Simulation summary

crystal	system	theory	remark	reaction energy from separated reactants to separated products [eV]
Si<sub>0.75</sub>Ge<sub>0.25</sub>(001)/SiO<sub>2</sub> interface with Si<sub>0.75</sub>Ge<sub>0.25</sub> pseudomorphically strained to Si	Si dangling bond (backed by two Si and one Ge, a centre of the Pb family) near the interface, 0.9 Å into the Si0.75Ge0.25 from interface 1, total charge 0, reaction: Si• + HF → Si-F + H	r2SCAN+rVV10	one path at one site in one model; not checked against measurements	0.18
dangling bond on a Si atom back-bonded to two Si atoms and one O atom near the HfO<sub>2</sub>/SiO<sub>2</sub>/Si(001) interface (model 2)	0.5 Å into the Si from interface 1, the upper (001) face of Si against SiO2, total charge 0, reaction: Si• + HF → Si-F + H	RPBE	one path at one site in one model; not checked against measurements	-0.06
near-interface Si dangling bond with three O neighbours in SiO<sub>2</sub>/Si(001) (model 3)	3.6 Å into the amorphous SiO2 from interface 2, total charge 0, reaction: Si• + HF → Si-F + H	HISS	one path at one site in one model; not checked against measurements	-1.14
Si dangling bond with two Si and one O back bonds near the interface of Si(001) with a Hf<sub>0.5</sub>Zr<sub>0.5</sub>O<sub>2</sub>/SiO<sub>2</sub> stack	0.5 Å into the Si from interface 4, the lower (001) face of Si against SiO2, total charge 0, reaction: Si• + H2 → Si-H + H	r2SCAN+rVV10	one path at one site in one model; the same calculation in HSE06 missed its lab check	0.99
threefold-coordinated Si with two O and one Ge neighbours near the SiO<sub>2</sub>/Ge(001) interface	1.1 Å into the amorphous SiO2 from interface 2, total charge 0, reaction: Si• + H2 → Si-H + H	HISS	one path at one site in one model; the dangling bond's spin starts on another atom; the bonds that change differ from those named; the same calculation in HSE06 missed its lab check	0.65
near-interface Ga dangling bond backed by three N, SiO<sub>2</sub> on the polar faces of Al<sub>0.25</sub>Ga<sub>0.75</sub>N	0.6 Å into the Al0.25Ga0.75N from interface 1, the metal face, (0001), of Al0.25Ga0.75N against SiO2, total charge 0, reaction: Ga-H + HF → Ga-F + H2	RPBE	one path at one site in one model; may include a change elsewhere in the stack; not checked against measurements	-0.45